Simulation summary

Calculations on the (100) tetragonal Ag2CdSiS4 surface (I-42m) (13.8 Å film) with HSE12 yield an electron affinity (EA) of 4.91 eV. With r²SCAN+D4, we obtain for an isolated sheet of triclinic CuS2C2O6F6 (P-1) (2 layers) an electron affinity (EA) of 5.91 eV. Calculations on the (11-20) surface of CsClF6 (R-3) (7.9 Å film) with PBEsol yield an electron affinity (EA) of 4.66 eV. With r²SCAN+rVV10+SOC, we obtain for an isolated sheet of orthorhombic InSbTe3 (Pnma) (1 layer) an electron affinity (EA) of 4.21 eV.